DFT results

HSEsol gives trigonal InGaAlP3 [#156] a calculated minimum direct band gap of 1.921 eV.
PET-OMAD-S (machine-learned potential) gives trigonal dicalcium nitride hydride (Ca2NH) [#164] (+4.5% [11-20]/[1-100] shear strain) a strain energy per atom of 4.165 meV atom⁻¹ and a τ of 1.916 GPa.